Calculated properties

the gas-phase ligand exchange Rh(CH2CHCH2)3 + Al(N(CH3)2)3 → Rh(CH2CHCH2)2(N(CH3)2) + Al(CH2CHCH2)(N(CH3)2)2 was studied in transition-state theory with Eckart tunneling on r2SCAN-D4//ωB97X-D3(BJ) (remark: not checked against measurements; in ωB97M-V at 300 °C it's limited by the products' separation, so only an upper bound), where its log10 rate constant (cm3 molecule-1 s-1, 100 °C, high-P limit) equals -27.6, its log10 rate constant (cm3 molecule-1 s-1, 200 °C, high-P limit) equals -23.4, its log10 rate constant (cm3 molecule-1 s-1, 300 °C, high-P limit) equals -21.0 and its log10 rate constant (cm3 molecule-1 s-1, 400 °C, high-P limit) equals -20.0.
the gas-phase dissociative ionization e⁻ + GeMe2(iPr) → GeMe(iPr)⁺ + CH3 + 2 e⁻ was studied in CCSD(T)//ωB97X-D3(BJ) (remark: not checked against measurements), where its thermochemical threshold at 0 K equals 9.76 eV.
A Ga atom (bonded to 5 O; 3.72 Å from the defect) at an O vacancy with one H 2.6 Å away (charge -1; as H on metal; the missing O was bonded to 1 In and 2 Ga; the metals nearest to the vacant site are Ga at 1.4 Å, In at 1.9 Å, Ga at 2.1 Å, Zn at 3.1 Å and Ga at 3.4 Å) in amorphous In-Ga-Zn-O (In:Ga:Zn = 1:4:1) was studied in r²SCAN (remark: not checked against measurements; a learned potential made the glass; metals trap two of the electrons, and in HSE06 such forms are almost never as stable as charge +1; without the cell's charged background, about 0.2 eV higher per unit of positive charge; with the core hole its sign may differ), where its initial-state Ga 1s core-level shift (CLS) from the mean Ga binding energy in the defect-free film equals -0.22 eV and its initial-state gallium 1s core-electron binding energy minus that of the same atom without the defect equals 0.03 eV.
The (N$_{B}$ + V$_{B}$) complex in hexagonal BN (at the measured lattice, charge +1, spin 1, about C2v symmetry, nucleus: N with 3 B at 1.42 to 1.44 Å, 2.91 Å from the atom with the most spin, mean of 2 alike) was studied in HSE06, where its ¹⁴N HFC principal value A$_{ii}$ (lowest in magnitude) equals -0.13 MHz, its ¹⁴N principal hyperfine coupling constant (middle by magnitude) equals -0.37 MHz, its largest-magnitude principal value of the ¹⁴N hyperfine tensor equals 1.81 MHz and its part of the ¹⁴N hyperfine constant a$_{iso}$ due to core-electron spin polarization equals -0.73 MHz.
Si3Ge (P-4m2) with N on 1.56% of the Ge sites (1.9×10²⁰ cm⁻³) (ordered alloy, periodic array of neutral dopants, at the undoped r2SCAN lattice, site symmetry m, no spin-orbit coupling) was studied in TASK on r2SCAN geometries (remark: not checked against measurements; another form is close in energy, and other methods may prefer it), where its shift upon doping of the lowest component of the split minority-spin CBM equals -0.048 eV, its spectral weight carried by the lowest level split from the bottom of the conduction band, for minority spin equals 82 %, its doping-induced conduction-band-edge shift ΔE$_c$ for the second-lowest split component (minority spin) equals 0.233 eV and its spectral weight of the second-lowest CBM-derived level (minority spin) equals 14 %.
Within r2SCAN molecular dynamics, one impact of a neutral 25 eV F atom on Si(100)-(2×1), with one F on each dimer atom (incident along the normal, aimed at a point 0.1 Å from the highest Si atom, on a line that passes 0.59 Å from F 1.5 Å above the top and 0.10 Å from Si at the top, slab at 0 K, depths below the host's highest atom, negative above it) (remark: one trajectory, not a mean) is found to have an instantaneous depth of the bombarding particle 0.6 fs into the trajectory of -4.28 Å, an instantaneous depth of the bombarding particle 4.5 fs into the trajectory of -3.65 Å, an instantaneous depth of the bombarding particle 8.5 fs into the trajectory of -3.02 Å, an instantaneous depth of the bombarding particle 12.8 fs into the trajectory of -2.40 Å, an instantaneous depth of the bombarding particle 16.9 fs into the trajectory of -2.00 Å and an instantaneous depth of the bombarding particle 18.7 fs into the trajectory of -1.87 Å.
Within r2SCAN with a full core hole, an O atom (of a hydroxyl; neighbours In at 2.12 Å (which has 5 O), In at 2.14 Å (5 O), In at 2.63 Å (6 O); H at 0.991 Å; 0.99 Å from the defect) at interstitial H (charge +1; as a hydroxyl; nearest metals Ga at 2.6 Å, In at 2.7 Å, In at 2.8 Å, In at 2.9 Å and Zn at 3.3 Å) in amorphous In-Ga-Zn-O (In:Ga:Zn = 5:1:6) (convolved with a 1 eV broadening function, energies calibrated on the observed peak of ZnO) (remark: such values missed their lab check; a learned potential made the glass) is found to have an O K-edge XANES onset energy at σ = 0.25 Mb of 533.28 eV, an O K-edge XAS centroid (528–548 eV) of 539.27 eV, a position of the 1st of 3 absorption peaks at the O K edge of 534.3 eV, an O K-edge NEXAFS peak energy (2nd peak out of 3) of 538.3 eV and an O K-edge absorption peak energy (3rd of 3 peaks) of 545.2 eV.
Within DD-RSH-CAM, I$_{Si}$ in beta-MoSi$_2$ (remark: an unsure finite-size correction; a charge may not be stable; this method missed its lab check on levels) is found to have a ZPL energy for electron capture by the +3 charge state of 0.19 eV and a lattice reorganization energy λ (e⁻ capture, initial q = +3) of 0.08 eV.
Within ωB97M-V/SMD//B3LYP-D4, the first intermediate in the aqueous cleavage of the B-N bond of B(NH2)2-NHB(NH2)2 (a cluster model of boron nitride) by HF with H3O⁺ (3 further explicit waters, etchant at 1 mol/L, its parts already together, associative path; at this point: adduct) is found to have a WBI of the B–N bond to the leaving group of 0.82, an IAO charge on the central B atom of 0.86 e, an IAO charge q(N) of the leaving atom of -0.86 e and a B–F Wiberg index for the newly created bond of 0.69.
Within PBE0-D3(BJ)//ωB97X-D3(BJ), the gas-phase ion-pair formation e⁻ + Mg(SiMe3)Cl → MgCl⁻ + SiMe3⁺ + e⁻ (remark: not checked against measurements) is found to have a thermochemical threshold at 0 K of 7.04 eV.
Within r2SCAN on r2SCAN+rVV10 geometries, an F atom (in FN; bonded to N, and to Mg of the surface) of reacted NF3 (split into FN (on Mg and O) and 2 × F (on Mg)) on bare MgO(100) (coverage 0.71 per nm²) (remark: other products may be lower; less sure, as electrons probably drifted into a level that the hole pulls down) is found to have a Bader atomic charge q(F) in the core-hole final state, hole charge counted of 0.07 e and a screening electrons gained by the adsorbate with the core hole (Bader count, which overstates charge transfer) of 0.37.
Within HSE06 ΔSCF on r2SCAN geometries, Na on Zn's site next to interstitial H in zinc-blende ZnS (space group F-43m) (charge 0, atom: Zn with 4 S at 2.28 to 2.40 Å and 1 Na at 2.84 Å, 2.8 Å from the defect) (remark: such values missed their lab check, which had only other elements) is found to have a Zn 2p core-level binding energy shift from the defect-free crystal of 0.03 eV.